{"compound": "Rh6VO4(PO4)5", "space_group": "C2", "method": "HSE06", "calculated band gap [eV]": 2.88}